First-principles data

With transition-state theory on optB88-vdW//r²SCAN+rVV10, we obtain for the reaction [C2H6N]* + Ru(acac)2(CO)2 → [C2H6N]Ru(acac)2(CO)* + CO (Ru(acac)2(CO)2 = bis(acetylacetonato)dicarbonylruthenium) at a full inhibitor layer of bis(dimethylamino)dimethylsilane (bound by SiMe2(NMe2)2 → SiC4H12N* + C2H6N*; 1.1 per nm²) on TiN (100), bare (1.78 nm² cell, gas at 10 Pa) (remark: not checked against measurements; a structure isn't fully relaxed; from a constrained structure, not a true saddle; the true top may be higher; with estimated vibrations) an Arrhenius activation energy of the surface reaction starting from the adsorbed state at 250 °C of 2.51 eV, a log10(k/s⁻¹) from the adsorbed state at 250 °C of -11.1 and a log10 of the reactive sticking coefficient at 250 °C of -20.3.
Calculations on the reaction Mo(NtBu)2(NMe2)* + H2 → MoH(NtBu)(NHtBu)(NMe2)* on wurtzite CoO(0001) with 5.7 bridging OH per nm² (a model of cobalt's native oxide), carrying the product of O-H* + Mo(NtBu)2(NMe2)2 → O-Mo(NtBu)2(NMe2)* + HNMe2 (1.40 nm² cell) with r²SCAN+rVV10 (remark: the reference surface relaxed to a lower form) yield a Bader charge of the reacting Mo atom at the transition state of 2.35 e and a Bader charge of the reacting N atom at the transition state of -1.16 e.
With transition-state theory on HSE06-D3(BJ)//r²SCAN+rVV10, we obtain for the reaction N-H* + MoCl5 → N-MoCl4* + HCl at a full inhibitor layer of phenol (bound by phenol → C6H5O* + H*; 1.7 per nm²) on amorphous Si3N4 with 4.3×10¹⁴ cm⁻² NH2 and 4.3×10¹⁴ cm⁻² NH (1.16 nm² cell, gas at 10 Pa) (remark: not checked against measurements; its edge-sharing tetrahedra may be unusually reactive; one patch of a glass that a learned potential made; the slab has a lower form; with estimated vibrations) an Arrhenius activation energy of the surface reaction starting from the adsorbed state at 400 °C of 0.85 eV, a log10(k/s⁻¹) from the adsorbed state at 400 °C of 6.9, a log10 of the backward rate constant (s⁻¹) at 400 °C of 9.1 and a log10 of the reactive sticking coefficient at 400 °C of -0.1.
Calculations on the reaction Hf(OiPr)4 → C12H27HfO4* + H* (by C-H scission; Hf(OiPr)4 = tetraisopropoxohafnium) at a full inhibitor layer of aniline (bound by aniline → C6H6N* + ½ H2; 5.4 per nm²), less one molecule per cell, on bare copper(111) (1.48 nm² cell, gas at 10 Pa) with transition-state theory on optB88-vdW//r²SCAN+rVV10 (remark: not checked against measurements; with estimated vibrations) yield a log10(k/s⁻¹) from the adsorbed state at 250 °C of -4.3, a log10 of the backward rate constant (s⁻¹) at 250 °C of 8.8 and a log10 of the reactive sticking coefficient at 250 °C of -13.7.
Calculations on bis(cyclopentadienyl)dimethylhafnium adsorbed on a full inhibitor layer of trimethoxy(propyl)silane (bound by Si(nPr)(OMe)3 → SiC6H15O3* + ½ H2; 1.9 per nm²) on bare ruthenium(0001) (1.57 nm² cell) with transition-state theory on optB88-vdW//r²SCAN+rVV10 (remark: not checked against measurements; with estimated vibrations) yield an Arrhenius E_des for intact molecular desorption at 250 °C of 0.73 eV, a 150 °C rate constant for desorption as the intact molecule, as log10(k/s⁻¹) of 9.1, a 250 °C rate constant for desorption as the intact molecule, as log10(k/s⁻¹) of 10.8 and a 350 °C rate constant for desorption as the intact molecule, as log10(k/s⁻¹) of 11.9.
With transition-state theory on r²SCAN+rVV10, we obtain for H2O adsorbed on a full inhibitor layer of pivalic acid (bound by tBuCOOH + OH* → C5H9O2* + H2O; 3.3 per nm²) on a-HfO2 slab with 6.7 surface OH per nm² (1.19 nm² cell, gas at 10 Pa) (remark: this method missed its lab check on layers' densities and losses; includes a rearrangement of the surface; one patch of a glass that a learned potential made) a log₁₀ of the equilibrium fractional surface coverage of the undissociated molecule at 250 °C, reactions excluded of -3.5.
With optB88-vdW//r²SCAN+rVV10, we obtain for the reaction O-H* + MoCp2H2 → O-MoH2(C5H5)* + CpH (MoCp2H2 = bis(cyclopentadienyl)dihydridomolybdenum) on amorphous Ta2O5 with 4.7 OH per nm² (1.27 nm² cell) (remark: not checked against measurements; one patch of a glass that a learned potential made; the slab has a lower form) a reaction energy to the adsorbed products, relative to the separated reactants of -0.49 eV, an energy of the separated products relative to the separated reactants of 0.81 eV, an E(separated products) − E(separated reactants), with the surface annealed of 0.70 eV and an E_des of the gaseous product of 1.30 eV.
Calculations on the reaction O-H* + Ru(acac)2(CO)2 → O-Ru(acac)(CO)2* + Hacac (Ru(acac)2(CO)2 = bis(acetylacetonato)dicarbonylruthenium) at a full inhibitor layer of acetic acid (bound by AcOH + OH* → C2H3O2* + H2O; 0.7 per nm²) on amorphous SiO2 with a methylated surface, used as a model of SiOCH, having 2.8 Si-CH3 and 1.4 OH per square nanometer (1.45 nm² cell) with optB88-vdW//r²SCAN+rVV10 (remark: not checked against measurements; from a constrained structure, not a true saddle; one patch of a glass that a learned potential made; the slab may have a lower form; the top may be a constrained point on the way into the layer) yield an E_TS relative to the separated reactants of 0.76 eV and a ΔE_TS = E_TS(with inhibitor) − E_TS(without inhibitor), best site on each surface of 0.79 eV.
Calculations on the reaction Mo(CO)3(cht·H)* + H2 → Mo(CO)2(cht·H)(H2)* + CO on O-Mo(CO)3(cht·H)*-decorated amorphous TiO2 (4.1 OH per nm²), made by O-H* + Mo(cht)(CO)3 → O-Mo(CO)3(cht·H)* (1.46 nm² cell) with rev-vdW-DF2//r²SCAN+rVV10 (remark: not checked against measurements; a lower path may exist; one patch of a glass that a learned potential made; the ligand could probably leave far faster unaided) yield an activation energy E_a referenced to the adsorbed state of 0.96 eV and an E_TS relative to the separated reactants of 0.87 eV.
With transition-state theory on rev-vdW-DF2//r²SCAN+rVV10 (no better than guessing on published processes), we obtain for the initial uptake of SiCl4 with no inhibitor on bare Si(100), with buckled dimers (p(2×2)) versus amorphous Si3N4 with 4.3 NH2 and 4.3 NH per nm² (precursor at 10 Pa) (remark: this method missed its lab check on sticking probabilities; first steps on ideal surfaces, not a film's selectivity; one patch of a glass that a learned potential made; the slab has a lower form; this approach missed its lab check on selectivity; uptake on Si3N4 may be too low; uptake on bare Si may be too low) a log10 of the ratio of the uptake rate on bare Si to that on Si3N4 at 400 °C of 0.2 and a log10 of the ratio of the uptake rate on bare Si to that on Si3N4 at 500 °C of 0.0.
With r²SCAN+rVV10, we obtain for the reaction Ru(EtCp)2 → C14H17Ru* + H* (by C-H scission; Ru(EtCp)2 = bis(ethylcyclopentadienyl)ruthenium) at a full inhibitor layer of butylphosphonic acid (bound by BuPO3H2 + OH* → PC4H10O3* + H2O; 3.8 per nm²), less one molecule per cell, on amorphous-like RuO2 layer on Ru(0001) with 3.8 surface OH per nm² (modelling Ru's native oxide) (1.57 nm² cell) (remark: not checked against measurements; a higher saddle may lie on the way; an unconfirmed saddle; its electronic state is in doubt; one patch of a glass that a learned potential made; the reference layer relaxed to a lower form) an E_TS relative to the separated reactants of 1.16 eV and a ΔE_TS = E_TS(with inhibitor) − E_TS(without inhibitor), best site on each surface of 1.59 eV.
Calculations on bis(ethylcyclopentadienyl)ruthenium adsorbed on a full inhibitor layer of aniline (bound by aniline + OH* → C6H6N* + H2O; 3.3 per nm²), less one molecule per cell, on hexagonal La2O3(0001) surface with a hydroxyl density of 10.0 OH/nm² (1.20 nm² cell) with r²SCAN+rVV10 (remark: the slab has a lower form; the surface has many forms, and lower ones may exist) yield a d_min(H_molecule–La_surface) of 3.35 angstrom, a height of the precursor Ru atom above the topmost heavy atom of the undisturbed layer of 0.3 angstrom and a Bader charge of the adsorbate of -0.01 e.
With transition-state theory on HSE06-D3(BJ)//r²SCAN+rVV10, we obtain for the reaction Mo(NtBu)2(NMe2)* + H2 → MoH(NtBu)(NHtBu)(NMe2)* on amorphous MoO3 with 4.1 OH per nm² (a model of molybdenum's native oxide), carrying the product of O-H* + Mo(NtBu)2(NMe2)2 → O-Mo(NtBu)2(NMe2)* + HNMe2 (1.46 nm² cell, gas at 10 Pa) (remark: not checked against measurements; from a constrained structure, not a true saddle; one patch of a glass that a learned potential made; with estimated vibrations) a log10(k/s⁻¹) from the adsorbed state at 250 °C of 0.4.
Calculations on the initial uptake of MoF6 with no inhibitor on bare WC(0001), ending in W versus amorphous Si3N4 with 4.3 NH2 and 4.3 NH per nm² (precursor at 10 Pa) with transition-state theory on optB88-vdW//r²SCAN+rVV10 (no better than guessing on published processes) (remark: r2SCAN+rVV10 missed its lab check on sticking probabilities; first steps on ideal surfaces, not a film's selectivity; one patch of a glass that a learned potential made; the limits are for a further step that takes 1 s or no time; the slab has a lower form; this approach missed its lab check on selectivity; uptake on WC(0001) may be too high) yield a lower bound on log10 of the WC(0001):Si3N4 uptake-rate ratio at 550 °C of 1.4 and an upper limit of the common logarithm of the ratio of the uptake rate on the (0001) surface of WC to that on Si3N4 at 550 °C of 2.4.
Calculations on the reaction Ta(NtBu)(NMe2)3 → C10H26N4Ta* + H* (by C-H scission; Ta(NtBu)(NMe2)3 = (tert-butylimido)tris(dimethylamido)tantalum) at a full inhibitor layer of butanethiol (bound by BuSH → C4H9S* + ½ H2; 6.1 per nm²) on bare W(110) (1.48 nm² cell) with rev-vdW-DF2//r²SCAN+rVV10 (remark: not checked against measurements; from a constrained structure, not a true saddle) yield an E_TS relative to the separated reactants of 6.33 eV, an activation energy E_a referenced to the adsorbed state of 6.85 eV and a ΔE_TS = E_TS(with inhibitor) − E_TS(without inhibitor), best site on each surface of 9.71 eV.
With rev-vdW-DF2//r²SCAN+rVV10, we obtain for the reaction WOCl4 → WOCl3* + Cl* at a full inhibitor layer of aniline (bound by aniline + OH* → C6H6N* + H2O; 4.5 per nm²) on a-Al2O3 slab with 7.2 surface OH per nm² (1.11 nm² cell) (remark: not checked against measurements; from a constrained structure, not a true saddle; one patch of a glass that a learned potential made; the slab has a lower form) an E_TS relative to the separated reactants of 3.98 eV, an activation energy E_a referenced to the adsorbed state of 4.46 eV and a ΔE_TS = E_TS(with inhibitor) − E_TS(without inhibitor), best site on each surface of 4.84 eV.
Calculations on the reaction Mo(C6H6)(C6H5)* + H2 → Mo(C6H5)(H2)* + C6H6 (with the co-reactant's H-H bond parted) on Cu2O(100) with 5.6 bridging OH per nm² (a model of copper's native oxide), carrying the product of Mo(C6H6)2 → C12H11Mo* + H* (by C-H scission) (1.43 nm² cell, gas at 10 Pa) with transition-state theory on HSE06-D3(BJ)//r²SCAN+rVV10 (remark: not checked against measurements; a higher saddle may lie on the way; a lower path may exist; an approximate top, which may be no true saddle; an unconfirmed saddle; the precursor's own reaction is doubtful; with estimated vibrations) yield an Arrhenius activation energy of the surface reaction starting from the adsorbed state at 250 °C of 1.47 eV, a log10(k/s⁻¹) from the adsorbed state at 250 °C of -2.0 and a log10 of the reactive sticking coefficient at 250 °C of -14.9.
With transition-state theory on r²SCAN+rVV10, we obtain for the reaction O-H* + MoO2Cl2 → O-MoO2Cl* + HCl at a full inhibitor layer of trimethoxy(propyl)silane (bound by Si(nPr)(OMe)3 + H* → SiC5H13O2* + CH4O; 2.0 per nm²), less one molecule per cell, on amorphous WO3 with 4.1 OH/nm² (model of the native oxide on W) (1.46 nm² cell, gas at 10 Pa) (remark: not checked against measurements; from a constrained structure, not a true saddle; one patch of a glass that a learned potential made; with estimated vibrations) an Arrhenius activation energy of the surface reaction starting from the adsorbed state at 400 °C of 0.44 eV, a log10 of the prefactor of the reaction from the adsorbed state in s⁻¹ at 400 °C of 13.2, a log10(k/s⁻¹) from the adsorbed state at 400 °C of 10.0, a log10 of the backward rate constant (s⁻¹) at 400 °C of 12.0 and a log10 of the reactive sticking coefficient at 400 °C of -1.5.
Calculations on the reaction Mo(NMe2)3* + H2 → MoH(NMe2)2* + HNMe2 (with further changes of bonds) on hydroxylated monoclinic ZrO2(-111), with 4.5 bridging OH per nm², carrying the product of O-H* + Mo(NMe2)4 → O-Mo(NMe2)3* + HNMe2 (1.33 nm² cell) with optB88-vdW//r²SCAN+rVV10 (remark: not checked against measurements; a barrierless path may exist; the precursor's own reaction is doubtful) yield an E_TS relative to the separated reactants of 0.85 eV.
With optB88-vdW//r²SCAN+rVV10, we obtain for the reaction O-H* + Hf(NMe2)4 → O-Hf(NMe2)3* + HNMe2 (Hf(NMe2)4 = tetrakis(dimethylamido)hafnium) at a full inhibitor layer of aniline (bound by aniline + OH* → C6H6N* + H2O; 4.9 per nm²), less one molecule per cell, on hydroxylated wurtzite ZnO(0001), with 5.6 bridging OH per nm² (1.44 nm² cell) (remark: not checked against measurements; from a constrained structure, not a true saddle; its electronic state is in doubt; the polar slab has an unscreened field) an E_TS relative to the separated reactants of 2.93 eV, an activation energy E_a referenced to the adsorbed state of 3.85 eV and a ΔE_TS = E_TS(with inhibitor) − E_TS(without inhibitor), best site on each surface of 5.82 eV.
Calculations on the reaction C4H10O3P* + H2O → BuPO3H2 + OH* at a full inhibitor layer of butylphosphonic acid (bound by BuPO3H2 → PC4H10O3* + ½ H2; 5.2 per nm²) on bare TaN(100) (cubic, distorted) (1.54 nm² cell, gas at 10 Pa) with transition-state theory on rev-vdW-DF2//r²SCAN+rVV10 (remark: r2SCAN+rVV10 missed its lab check on layers' densities and losses; the ideal slab's distortion is peculiar to this cell; the reference surface relaxed to a lower form) yield an Arrhenius activation energy of the surface reaction starting from the adsorbed state at 250 °C of 0.40 eV, a log10(k/s⁻¹) from the adsorbed state at 250 °C of 5.1 and a log10 of the reactive sticking coefficient at 250 °C of -18.4.
With transition-state theory on rev-vdW-DF2//r²SCAN+rVV10, we obtain for the reaction C5H9O* → C4H9* + CO* at a full inhibitor layer of pivalic acid (bound by tBuCOOH → C5H9O* + O* + ½ H2; 2.6 per nm²) on bare molybdenum(110) (1.54 nm² cell) (remark: r2SCAN+rVV10 missed its lab check on layers' densities and losses; faster ways of decomposing weren't searched; the product can fall back, so it assumes a further step that takes 1 s; the products may lie far above their lowest places; with estimated vibrations) a common logarithm of the net per-site reaction rate in s⁻¹ at 150 °C, competition from other reactions ignored of -17.9, a common logarithm of the net per-site reaction rate in s⁻¹ at 250 °C, competition from other reactions ignored of -14.5, a common logarithm of the net per-site reaction rate in s⁻¹ at 350 °C, competition from other reactions ignored of -12.2 and a common logarithm of the net per-site reaction rate in s⁻¹ at 450 °C, competition from other reactions ignored of -10.6.
With optB88-vdW//r²SCAN+rVV10, we obtain for MoF6 adsorbed on clean CoSi2(111) terminated by a Si-Co-Si trilayer (1.10 nm² cell) (remark: not checked against measurements; includes a rearrangement of the surface; the adsorbed molecule has a nearly broken bond) an adsorption energy for molecular (undissociated) adsorption, negative if favorable of -1.59 eV.
With r²SCAN+rVV10, we obtain for the reaction Si3H8 → SiH2(SiH3)* + SiH3* on bare Ge(100), with buckled dimers (p(2×2)) (1.28 nm² cell) (remark: not checked against measurements) a reaction energy to the adsorbed products, relative to the separated reactants of -2.10 eV.